{"formula": "Ti3Mo4", "sg": "R-3m", "xc": "r2SCAN meta-GGA", "ΔHf [eV per atom]": -0.1}
{"formula": "Ba2CaB2O6", "sg": "C2/m", "xc": "DFT (PBEsol)", "ΔHf [eV per atom]": -2.9}
{"formula": "Ca₂SiS₄", "sg": "Ama2", "xc": "r2SCAN meta-GGA", "ΔHf [eV per atom]": -1.8}
{"formula": "Ag₂MnGeS₄", "sg": "I-4", "xc": "HSE06 hybrid DFT", "ΔHf [eV per atom]": -0.6}
{"formula": "CdSnS₂", "sg": "P6₃mc", "xc": "r2SCAN+rVV10", "ΔHf [eV per atom]": -0.6}
{"formula": "PtCuAgZn", "sg": "P4mm", "xc": "HSE06 hybrid DFT", "ΔHf [eV per atom]": -0.2}
{"formula": "HfAuCu₄", "sg": "F-43m", "xc": "r2SCAN meta-GGA", "ΔHf [eV per atom]": -0.3}
{"formula": "SnSi2Ge3", "sg": "P3m1", "xc": "LAK", "ΔHf [eV per atom]": 0.1}
{"formula": "LuPtGe3", "sg": "I4mm", "xc": "PET-OMat-S (machine-learned potential)", "ΔHf [eV per atom]": -0.5}
{"formula": "ZrHgS2", "sg": "R-3m", "xc": "DFT (PBEsol)", "ΔHf [eV per atom]": -1.1}
{"formula": "Ge7Sn3", "sg": "Imm2", "xc": "DFT-LDA", "ΔHf [eV per atom]": 0.1}
{"formula": "B₄N₂PAs", "sg": "R3m", "xc": "optB88-vdW", "remark": "doubtful: it includes the strain energy of another functional's geometry", "ΔHf [eV per atom]": -0.2}
{"formula": "K₂SnHfTe₂Se₂", "sg": "P2/m", "xc": "DFT (PBEsol)", "ΔHf [eV per atom]": -0.9}
{"formula": "NiCu₃Mg₂", "sg": "P-3m1", "xc": "RPA@r2SCAN", "ΔHf [eV per atom]": 0.1}
{"formula": "ScGa5N6", "sg": "P3m1", "xc": "PET-MAD-S 1.6 (machine-learned potential)", "ΔHf [eV per atom]": -0.8}
{"formula": "AgIF₆", "sg": "Fm-3m", "xc": "DFT (PBEsol)", "ΔHf [eV per atom]": -1.5}